DFT results

With r2SCAN meta-GGA, we obtain for V3PtN (Pm-3m) (remark: without LO-TO splitting) an ω_max(Γ) of 708 cm-1.

Calculations on Ca2SnS2Se2 (I4/mmm) with PET-OMat-S (machine-learned potential) (remark: without LO-TO splitting) yield an ω_max(Γ) of 344 cm-1.

Calculations on Ir7Ge3Si (P-6m2) with MACE-MPA-0 (machine-learned potential) (remark: without LO-TO splitting) yield an ω_max(Γ) of 302 cm-1.

With vdW-DF2, we obtain for ZrTlAl2 (P4/mmm) (remark: without LO-TO splitting) an ω_max(Γ) of 226 cm-1.

With MACE-MPA-0 (machine-learned potential), we obtain for MoWAl2Co4 (Amm2) (remark: without LO-TO splitting) an ω_max(Γ) of 399 cm-1.

With DFT (PBEsol), we obtain for rock-salt tin monoarsenide (Fm-3m) (remark: without LO-TO splitting) an ω_max(Γ) of 95 cm-1.

With PET-MAD-S 1.6 (machine-learned potential), we obtain for Na2Ga2SeTe3 (Fmm2) (remark: without LO-TO splitting) an ω_max(Γ) of 248 cm-1.

With MACE-MPA-0 (machine-learned potential), we obtain for Mn4FePtCo4 (P4mm) (remark: without LO-TO splitting) an ω_max(Γ) of 239 cm-1.